First-principles data

At the r²SCAN+rVV10 level, the band of the skeletal bend at CH bonded to two C and Hf (mixed with the skeletal bend at Hf bonded to 11 C and O; the highest in wavenumber of 3 such; 2 modes per cell) at the reacting site after the step O-H* + Hf(MeCp)2Me(OMe) → O-Hf(MeCp)2Me* + MeOH on α-cristobalite SiO$_2$(101) surface with 4.9 single silanol groups per nm² (1.6 nm² cell) (remark: such values missed their lab check in r2SCAN+rVV10; the product may have lower forms) shows an intensity-weighted average harmonic wavenumber of 870 cm^-1 and a harmonic frequency with H replaced by D of 867 cm^-1. According to rev-vdW-DF2//r²SCAN+rVV10, the reaction O-H* + Ti(OiPr)4 → O-Ti(OiPr)3* + iPrOH (first ligand exchange) on a-Ta$_2$O$_5$ with 4.7 OH/nm² (1.27 nm² cell) (remark: r2SCAN+rVV10 missed its lab check on barriers; one patch of a glass that a learned potential made; the path ends above the lowest product, and the step's own rise may be far lower) has an E$_a$,overall incl. desorption (largest energy increase from any state to a later one) of 1.05 eV. According to r²SCAN ΔSCF on r²SCAN+rVV10 geometries, a C atom (bonded to O and 2 C; one of 2 alike) of intact adsorbed acetylacetone (enol) on hydroxylated α-Al$_2$O$_3$(0001) (5.1 terminal OH/nm², 5.1 bridging OH/nm²) (coverage 0.73 per nm²) (remark: a bond of the surface opens; less sure, as electrons probably drifted into a level that the hole pulls down) has a C 1s core-level binding energy (CLBE, from the surface's pre-adsorption vacuum level, aligned to one measured peak) of 293.72 eV. According to HSE06, the S$_{\mathrm{O}}$-Mg$_{\mathrm{Hf}}$ associate in monoclinic hafnium oxide (space group P2$_1$/c, No. 14) (charge +1, spin 1/2, on the O site with 3 Hf at a mean 2.08 Å, about C1 symmetry, nucleus: Mg with 6 O at 2.00 to 2.47 Å and 1 S at 2.43 Å, part of the defect, 2.43 Å from the atom with the most spin) (remark: this charge is never the stable one; the sign means little, as η is near 1) has a ²⁵Mg quadrupolar coupling constant C$_Q$ of -7.91 MHz and an asymmetry parameter η of 0.90. According to HSE06, Al on Si's site next to Mg on Si's site in 4H-SiC (space group P63mc) (4H polytype, charge 0, spin 3/2, on the hexagonal site of Si and the quasi-cubic site of Si, about Cs symmetry, nucleus: Si with 4 C at 1.86 to 1.89 Å, 3.69 Å from the atom with the most spin, mean of 2 alike) (remark: the isotropic part lacks core polarization) has a smallest-magnitude principal value of the ²⁹Si hyperfine tensor of 8.05 MHz, a middle principal silicon-29 HFC value by magnitude of 9.27 MHz and a largest-magnitude principal value of the ²⁹Si hyperfine tensor of 9.59 MHz. At the r2SCAN level, gallium interstitial at the 90° Shockley partial in silicon (space group Fd$\bar{3}$m, No. 227) (Burgers vector 1/6⟨112⟩, line along ⟨110⟩, glide plane (111), core structure: glide set, with the single-period reconstruction, one defect per 15.4 Å of line) (remark: this method missed its lab check; the clean core has a lower form, which was corrected for) shows a segregation energy from the bulk (charge state +1) to the dislocation core (charge state 0), Fermi level at mid-gap, sign chosen so that positive means attraction of 1.02 eV and a binding energy to the dislocation in charge state +1 (positive = attractive) of 0.90 eV. At the r²SCAN+rVV10 level, a Zr adatom on Al(111) (remark: this method missed its lab check on metal adatoms) shows an adatom binding energy relative to the free atom (negative = bound) of -3.976 eV. At the r²SCAN+rVV10//rev-vdW-DF2 level, the reaction Mo(CH2CHCH2)Cp(CO)2* → Mo(cyclo[CCHCHCHCH])(CH2CHCH2)(CO)2* + H* on Mo(110) precovered with 4.6 O per nm² (1.75 nm² cell) (remark: the same calculation in rev-vdW-DF2 missed its lab check on clean surfaces' barriers; the barrier may be too high, as the path starts above the reactants' lowest state) shows a barrier height from the adsorbed reactant to the transition state of 1.55 eV and a transition-state energy relative to that on the clean surface, both referenced to the gas phase of 0.79 eV. According to PBEsol, perovskite BaTiO3 with 1 Zn for Ti and 2 Ta for Ti in 8 formula units (lowest arrangement found, stress-free, space group Cm, pseudocubic axes a ≤ b ≤ c) (remark: not checked against measurements) has a lattice parameter a of 4.019 angstrom, a lattice constant b of 4.027 angstrom, a unit-cell edge length c of 4.027 angstrom, a V/Z of 65.16 Å^3, a mean interoctahedral B–X–B bond angle of 174.6 ° and a maximum deviation of the cell angles from 90° of 0.1 °. According to rev-vdW-DF2, AlH(CH$_3$)* → AlH* + CH$_3$* on Al-terminated NiAl(100) (remark: this method missed its lab check) has a barrier height from the adsorbed reactant to the transition state of 0.72 eV. At the PBEsol level, a single Co adatom on the Ta_0.75Mn_0.25 top layer of Ta(110) (remark: functionals disagree on its spin; the clean slab's structure differs between functionals; the added element's arrangement is assumed) shows a nearest-neighbour distance to Ta at the saddle point for the most facile hop of 2.29 angstrom, a height h at the TS of the most favorable hop, above the top atom of the clean surface of 1.73 angstrom, a Bader charge at the transition state of the lowest-barrier hop of -0.54 e and a magnitude of the adatom's Hirshfeld magnetic moment (spin only) at the easiest hop's transition state of 0.99 μB. At the r2SCAN level, dissolved Cd in W2C (space group P-31m) (rich limits set by the pure elements or spontaneous vacancies, ignoring other compounds) (remark: this method missed its lab check) shows an equilibrium activation energy for diffusion by the W vacancy mechanism, relative to its most stable site (W-rich limit) of 4.31 eV and an equilibrium activation energy Q for diffusion via W vacancies in the C-rich limit, measured from its lowest-energy site of 4.27 eV.